- ThSnSe (space group P4/nmm), no spin: r2SCAN+rVV10 calculated band gap 0.0 eV
- MnInO3 (space group P63cm): r2SCAN+U shear modulus 69 GPa, Young's modulus 184 GPa
- ErTiSb(001) surface (space group #139): r²SCAN work function 2.5 eV
- ScNi4Zn(111) surface (space group #216): PET-MAD adsorption energy of whole H2 by a learned potential, which relaxed the structures -0.79 eV
- CuSiSbTe (space group #160): r2SCAN+rVV10 formation energy 0.0 eV per atom
- Sc3GeTe2 (space group Immm): r2SCAN+rVV10 density 5.38 g/cm³, energy above competing phases 18 meV/atom, cohesive energy 4.88 eV/atom, states at Fermi level 0.39 per eV per atom
- wurtzite-derived Zn3MoN4: derived from HSE06, and from the study of doping limits (r2SCAN, against HSE06's band edges) span between the two doping limits 2.29 eV
- Cs3P2(11-1) surface (space group #15): r2SCAN+rVV10 (remark: on (11−1), O next to Cs, H to Cs and P) barrier to splitting adsorbed H2O in the try's functional 0.31 eV, transition-state energy for splitting H2O in the try's functional -0.64 eV, energy of H2O's fragments side by side in the try's functional -1.24 eV
- Hf6Zr3N (space group Cmc21): r2SCAN+rVV10 bulk modulus 119 GPa
- ilmenite-type ZnSnO3 (space group #148), neutral V(Sn) defect, Sn-rich: r²SCAN formation energy 9.8 eV
- V4W3Al (space group R3m): r²SCAN net magnetic moment 0.0 μB per atom
- MgAs2 (space group I4122), Co on As's site: r2SCAN, against HSE06's band edges defect's donor level, below the conduction-band bottom 1.18 eV, defect's deepest level, from the nearer band edge 0.31 eV, peak of the defect's emission 0.91 eV, defect's classical barrier to capture 0.78 eV
- LuNiGa2(021) surface (space group #63), no spin: r²SCAN surface energy 1.6 J/m²
- CuAlTeS (space group #24): the study of doping limits (r2SCAN+rVV10, against HSE06's band edges) n-type doping limit below the conduction-band bottom 0.88 eV
- antiperovskite Sc3AlC(110) surface (space group #221): r²SCAN work function 2.5 eV
- LiCaN (space group #62): the study of doping limits (r2SCAN, against HSE06's band edges) n-type doping limit below the conduction-band bottom -0.19 eV, p-type doping limit above the valence-band top 0.34 eV